Calculated properties

crystal	symmetry	system	theory	shortest In-As distance (among the unstrained crystal's neighbours, at the highest stress) [Å]	longest In-As distance (among the unstrained crystal's neighbours, at the highest stress) [Å]
indium arsenide	F$\bar{4}$3m	pulled along [111] under a steady isostatic pressure of 4 GPa, otherwise free to deform, stress and strain zeroed after pressurization	DFT (r2SCAN)	2.63	3.04